Simulation summary

PdBi$_{2}$ in I4/mmm
functional: r²SCAN
electrical resistivity due to phonon scattering at room temperature along the least resistive direction: 37.70 μΩ cm